Calculated properties

1. aluminum nitride, zinc–vacancy complex (ZnAl–VN), total magnetic moment 0 μB for q = 0 and 1 μB for q = -1: r2SCAN (remark: such energies were too low in their lab check) vertical electron photoionization energy of the defect in charge state -1 1.54 eV, vertical emission energy for recombination of a valence band hole with the defect in charge state -1 3.36 eV